Simulation summary

NaSbSe2 in #160 by DFT (PBEsol) → volume 26 Å³/atom
3R-niobium disulfide, +4.5% shear strain between [11-20] and [0001] by optB88-vdW → lowest optical phonon at the zone centre (negative if imaginary) 206.2 cm⁻¹
BaMgInSn2 in #119 by SevenNet-0 (machine-learned potential) (remark: without LO-TO splitting) → highest zone-center phonon 165 cm-1
CoNiCu in I4mm by HSE06 hybrid DFT (remark: without LO-TO splitting) → highest zone-center phonon 252 cm-1
CaIn2PbI5Br in P1 by DFT (PBEsol) → shear modulus (Hill average) 4.20 GPa, Young's modulus (Hill average) 11.68 GPa, highest zone-centre vibration of the computed cell 173.1 cm⁻¹, energy of mixing from CaIn2PbBr6 and CaIn2PbI6 in the R3 structure 2.246 meV/atom, Poisson's ratio (Hill average) 0.391, longitudinal speed of sound in a polycrystal 2.218 km/s
CsBi2F7 in #65 by r2SCAN+D4 (remark: doubtful) → electron effective mass 0.59 m_e
Mg2Si in Fm-3m, -1% biaxial strain in the (001) plane by LC-ωPBE → calculated smallest direct gap 7.016 eV [experimental value: unstrained Mg2Si (antifluorite, Fm-3m): smallest direct gap = 2.27 eV (E0 transition at k = 0, tentative assignment, electroreflectance)]
MgTiTeO6 in #149 by r2SCAN meta-GGA (remark: doubtful) → hole mass (harmonic mean over directions) 2.511 m_e